Crystal, Symmetry, Case, Functional, Remark, Isotropic ¹⁷⁷Hf hyperfine coupling a [MHz], Axial ¹⁷⁷Hf hyperfine coupling b (A∥ = a + 2b) [MHz]
monoclinic HfO2, P21/c, "Ta on Hf's site next to interstitial H, charge +1, spin 1/2, about C1 symmetry, nucleus: Hf with 7 O at 2.04 to 2.24 Å, 3.37 Å from the atom with the most spin", r2SCAN on HSE06 geometries, hardly checked against measurements for such a metal; this charge is never the stable one; the isotropic part lacks core polarization, 22.7, -0.55